Simulation summary

orthorhombic Pd₂Ga (Pnma), (001) surface plane by PET-MAD, on a structure that it relaxed and DFT didn't → adsorption energy of C by a learned potential, which relaxed the structure 3.16 eV, adsorption energy of CH3 by a learned potential, which relaxed the structure 0.73 eV, adsorption energy of C less that of CH3 by a learned potential, which relaxed the structure 2.43 eV